According to optB88-vdW on rev-vdW-DF2 geometries, an ordered monolayer of the thiol C6HF5S (R-SH → RS* + ½ H2, R = pentafluorophenyl) on pristine RuAl(110) (2-molecule cell, 3.99 molecules/nm²) (remark: not checked against measurements; r2SCAN+rVV10's magnetism here may be an artefact; a packing with broken molecules is lower, so the layer may not last) has an average reaction energy per adsorbate (uncoated surface and gas as reference, negative = favourable) of -2.30 eV.
According to HSE, interstitial O near the SiO₂/Si(001) interface (0.4 Å into Si from interface 1, 2 Si bonds at q = +2, 2 Si bonds at q = -2) (remark: one site in one model; the defect moves or rebonds away from this site; its depth differs with its charge) has a net spin magnetic moment in charge state +1 of 1 Bohr magnetons, a length of the shortest bond formed by the O atom, with Si, charge state +1 of 1.586 angstrom, an IAO charge on the oxygen atom (q = +1) of -0.88 e and a largest Hirshfeld-projected spin on any one atom, an Si atom, charge state +1 of 0.58 Bohr magnetons.
According to rev-vdW-DF2, Zr in place of one Ta atom in the top plane of the Ta(110) surface (remark: this method missed its lab check on pure metals) has a substitution energy of Zr for Ta relative to bulk Zr and bulk Ta of -0.44 eV and a segregation energy relative to the equivalent site 4.6 Å below the surface (negative if this site is favored) of -0.91 eV.
At the rev-vdW-DF2 level, atomic H adsorbed on Al/Ni-terminated NiAl(110) precovered with 14.9 H per nm² (0.94 nm² cell) (remark: the layer rearranges into a higher form than its reference, and a lower one may exist) shows a d(H_ads–Ni_surf), shortest of 1.70 angstrom and a d(H_ads–Al_surf), shortest of 1.99 angstrom.
According to r²SCAN, Ti diffusing along a symmetric Σ5 (210)[001] tilt boundary in BCC tungsten (remark: this method missed its lab check) has an E(substitutional Ti) − E(most stable Ti state there) of 0.00 eV, a relative energy of the substitutional Ti–vacancy pair on W sites, referenced to the most stable Ti state there of 0.40 eV and a Ti interstitial(cy) energy relative to the Ti ground-state configuration there of 2.57 eV.
At the DD-PBE0 on HSE06 geometries level, Ir incorporated on the Ti sublattice (Ir_Ti) in tetragonal strontium titanium oxide in I4/mcm (charge state +1, total spin 1, approximate point group C1) (remark: some of the distortion may be the host's own) shows a total net spin on iridium atoms of 1.13 electrons, a total net spin on oxygen atoms of 0.85 electrons, a total net spin on strontium atoms of 0.01 electrons and a total net spin on titanium atoms of 0.01 electrons.
At the r²SCAN level, an O atom (bonded to 3 In and 1 Ga; 3.95 Å from the defect) at an O vacancy holding two H (charge 0; as two H on metals; the missing O was bonded to 2 In and 1 Ga; nearest metals In at 1.8 Å, Ga at 2.0 Å, In at 2.9 Å, Zn at 3.1 Å and In at 3.3 Å) in amorphous In-Ga-Zn oxide (In:Ga:Zn = 3:1:1) (remark: not checked against measurements; a learned potential made the glass; includes a lasting rearrangement of the glass; with the core hole its sign may differ) shows an initial-state O 1s core-level shift (CLS) from the mean O binding energy in the defect-free film of 0.68 eV and an initial-state O 1s core-level shift (CLS) from the same atom's binding energy in the pristine structure of 0.17 eV.
According to r2SCAN+rVV10, a shorted capacitor of polar (Pca21) Hf0.5Zr0.5O2 (001) between O-ended IrO2(100) electrodes (8 cation planes thick, ordered alloy, rutile IrO2 strained to fit the film, abrupt single-domain model, polarization counted from cubic fluorite, with 1 O removed for each outermost cation at its top interface, polarized away from the top interface, planes counted from the interface that the polarization points away from) (remark: not checked against measurements; an electrode reconstructed) has an out-of-plane polar cation–anion displacement in cation layer 2 of 0.24 angstrom, an out-of-plane polar cation–anion displacement in cation layer 3 of 0.25 angstrom, an out-of-plane polar cation–anion displacement in cation layer 4 of 0.25 angstrom, an out-of-plane polar cation–anion displacement in cation layer 5 of 0.25 angstrom, an out-of-plane polar cation–anion displacement in cation layer 6 of 0.24 angstrom and an out-of-plane polar cation–anion displacement in cation layer 7 of 0.23 angstrom.
According to LAK on r2SCAN geometries, Si3Ge (P-4m2) with Te on 3.12% of the Ge sites (3.8×10²⁰ cm⁻³) (ordered alloy, periodic array of neutral dopants, at the undoped r2SCAN lattice, no spin-orbit coupling) (remark: the same calculation in HSE06 missed its lab check) has an optical effective mass along the c axis (undoped host, rigid bands, same electron concentration) of 0.439 mₑ and an optical effective mass perpendicular to the c axis (undoped host, rigid bands, same electron concentration) of 0.465 mₑ.
At the DD-PBE0 on HSE06 geometries level, the Ti-N pair (Ti_Hf–Nᵢ) in baddeleyite-type hafnium dioxide (charge 0, spin 1/2, about C1 symmetry, nucleus: Hf with 6 O at 2.03 to 2.25 Å and 1 N at 2.24 Å, 2.24 Å from the atom with the most spin) (remark: hardly checked against measurements for such a metal; this charge is never the stable one; the isotropic part lacks core polarization) shows an isotropic hyperfine coupling constant of ¹⁷⁷Hf of 17.4 MHz and an axial part (A∥ − A_iso)/2 of the ¹⁷⁷Hf hyperfine tensor of 2.24 MHz.
At the HSE level, the Be-Ti pair (Be_Ga–Ti_Ga) in monoclinic gallia (charge +1, spin 1/2, on the Ga site with 4 O at a mean 1.84 Å and the Ga site with 6 O at a mean 2.00 Å, about Cs symmetry, nucleus: Ti with 6 O at 1.87 to 2.10 Å, part of the defect, 3.51 Å from the atom with the most spin) (remark: transition-metal guests' couplings missed their lab check) shows a ⁴⁷Ti principal hyperfine coupling constant (smallest in magnitude) of 0.14 MHz, a principal titanium-47 hyperfine parameter of intermediate magnitude of 0.14 MHz, a ⁴⁷Ti principal hyperfine coupling constant (largest in magnitude) of -0.16 MHz and a core-polarization (CP) term of the ⁴⁷Ti contact hyperfine interaction of -0.06 MHz.
According to HSE06-D3(BJ)//r2SCAN+rVV10, the etch step (*N)SiF3 + HF(g) → *NH + SiF4(g) (HF breaking the last Si-N back bond, with a neighbouring group of the surface as the proton's relay; once the site has reacted with 2 HF; the site also has a dative bond to *NH2) on β-Si₃N₄(101̄0) (NH₂: 4.5 nm⁻², NH: 4.5 nm⁻²) (simulation box with 1.32 nm² in-plane area) (remark: not checked against measurements) has an initial-state adsorption energy Ead (negative for binding) of -0.77 eV, a ΔE_rxn with reactants and products at infinite separation of -0.24 eV, a reaction energy from separated reactants to adsorbed products of -0.67 eV and an E_des of the gaseous product of 0.43 eV.
At the LC-ωPBE-D3(BJ)/SMD//B3LYP-D4 level, aqueous acid attack by H₃O⁺ on cluster-modeled SiO₂ (SiF₃-OSi(OH)₃) with hydrolytic Si-O bond rupture (4 added explicit waters, c(etchant) = 1 mol/L, along the associative path) (remark: this method missed its lab check; the change with temperature is unreliable; probably too high, as the hydronium must stay beside the bond) shows a log10 of the pseudo-first-order Eyring rate constant per bond in s⁻¹ at 80 °C and 1 mol/L etchant of 3.6 and a log10 of the pseudo-first-order Eyring rate constant per bond in s⁻¹ at 160 °C and 1 mol/L etchant of 3.3.
According to LAK on r2SCAN geometries, an O atom (bonded to 1 Ga and 2 Zn; 3.01 Å from the defect) at an O vacancy holding one H (charge -1; as H on metal; the missing O was bonded to 1 Ga and 2 Zn; nearest metals Zn at 1.2 Å, Zn at 1.8 Å, Ga at 1.9 Å, Zn at 3.3 Å and Ga at 3.8 Å) in amorphous InGaZnO4 of low density (5.53 g/cm³) (remark: such values missed their lab check; a learned potential made the glass; it may ionize in a larger cell; metals trap two of the electrons, and in HSE06 such forms are almost never as stable as charge +1) has a NQCC C_Q for ¹⁷O of 5.05 MHz.
At the HSE06 + transition-state theory with a kT/h prefactor level, the Si dangling bond with one Ge, one O and one Si neighbour near the interface of HfO₂/SiO₂ on (001)-oriented Si₀.₅Ge₀.₅ strained to Si (0.7 Å into the Si0.5Ge0.5 from interface 1, the upper (001) face of Si0.5Ge0.5 against SiO2, total charge +1, reaction: Si-H + H on an anion → bare Si + H2) (remark: one path at one site in one model; this method missed its lab check) shows a log10 of the ZPE-corrected forward rate constant in s⁻¹ at 125 °C of 10.9, a log10 of the ZPE-corrected forward rate constant in s⁻¹ at 400 °C of 11.9, a common logarithm of the zero-point-corrected back-reaction rate in s⁻¹ at 125 °C of 9.3 and a common logarithm of the zero-point-corrected back-reaction rate in s⁻¹ at 400 °C of 11.0.
According to LAK on r2SCAN geometries, an In atom (bonded to 6 O; 3.94 Å from the defect) at interstitial H (charge -1; as a hydroxyl; nearest metals In at 2.3 Å, In at 2.4 Å, In at 2.7 Å, In at 2.9 Å and In at 2.9 Å) in amorphous indium gallium oxide with an atomic In:Ga ratio of 3:1 (remark: such values missed their lab check, which had only other elements; a learned potential made the glass; metals trap two of the electrons, and in HSE06 such forms are almost never as stable as charge +1) has a QCC C_Q for In-115 of -295 MHz.